Calculated properties

## LiZnGa2 [P4/mmm]
DFT-LDA results
magnetic moment per atom: 0.00 μB per atom

## Zn10As2S13 [Cm]
r2SCAN+rVV10 results
volume per atom: 20.6 A^3/atom

## U2Cs2O7 [C2/m]
r2SCAN meta-GGA results
B: 54 GPa
modulus of rigidity (G): 21 GPa
modulus of elasticity: 56 GPa

## CuLiF4 [Cmmm]
r2SCAN meta-GGA results
formation energy per atom: -2.18 eV/atom

## TiTa3S8 [P-3m1]
r2SCAN meta-GGA results
volume per atom: 20.4 A^3/atom

## RhZr2 [Fddd]
r2SCAN meta-GGA results
formation energy per atom: -0.58 eV/atom

## Cs2SeI4 [I4/mmm], wavelength: 633, thickness: 10
r2SCAN meta-GGA results
reflectance difference between polarizations at 633 nm: 31 points

## SrNa2SbH [I4/mcm]
r2SCAN+rVV10 results
volume per atom: 23.9 A^3/atom

## LiNbO3-type ZnTiO3 [R3c], start: r²SCAN
G0W0 from r2SCAN results
minimum direct G0W0 band gap (r2SCAN starting point): 4.94 eV
direct QP gap minus fundamental QP gap (G_0W_0 from r2SCAN): 0.06 eV
observed: ZnTiO3 (R-3): band gap 3.1 eV

## Tl5Se2I [I4/mcm]
r2SCAN+rVV10 results
effective mass of electrons: 0.33 mₑ

## AgMgLa [P-62m]
r2SCAN meta-GGA results
magnetic moment per atom: 0.00 μB per atom

## SrCd2P2 [P-3m1]
HSE06 with spin-orbit coupling where it matters results
effective mass of electrons: 0.14 mₑ

## GaCuPt4Ge [P4/mmm]
linear response in PBEsol results
electron-phonon mass enhancement parameter λ: 0.19

## SrS4O13 [P1], no spin
r2SCAN+rVV10 results
computed smallest direct band-gap energy E_g,dir: 5.73 eV

## ThOS [R-3m]
r2SCAN meta-GGA results
density: 6.89 g/cm3
E_compound − E_competing phases: 218 meV per atom
observed: ThOS (PbFCl type, P4/nmm): density 8.78 g/cm³ (X-ray density)

## LaPtAu [Pnma]
DFT (PBEsol) results
magnetic moment per atom: 0.00 μB per atom

## MgK2F4 [Fd-3m]
r2SCAN meta-GGA results
volume per atom: 17.2 A^3/atom

## AuCuS [Cmcm]
HSE06 hybrid DFT results
formation energy per atom: -0.19 eV/atom

## WB2Se3S [P3m1]
PBEsol, with HSE06's band energies results
momentum relaxation time τ_m for holes: 110 fs
full-matrix-element hole mobility along the axis where it is largest: 310 cm2/V·s
hole density-of-states effective mass (HSE06 bands): 0.67 mₑ
hole mobility μ_h along the tetragonal, trigonal or hexagonal c axis: 280 cm2/V·s
thermopower magnitude at a hole density of 10¹⁸ cm⁻³ from the same model: 400 uV/K
p-type weighted mobility μ_p(m_d*/m_0)^(3/2): 160 cm2/V·s

## SrNaBrCl2 [P63mc]
r2SCAN meta-GGA results
computed band-gap energy: 5.28 eV

## AuKTe [Pmma]
r2SCAN+rVV10 results
lowest optical phonon frequency at Γ: 21 1/cm
highest zone-centre phonon wavenumber with the longitudinal-optical (LO) correction: 200 1/cm

## Sn3Sr14As12 [R3]
HSE06 hybrid DFT results
computed band-gap energy: 1.49 eV

## BiBr3 [P21/c]
r2SCAN+D4 results
lowest optical phonon frequency at Γ: 25 1/cm
highest zone-centre phonon wavenumber with the longitudinal-optical (LO) correction: 194 1/cm
smallest principal static dielectric constant: 5.15

## BeThO3 [P21/m]
r2SCAN meta-GGA results
ion-clamped dielectric constant: 4.04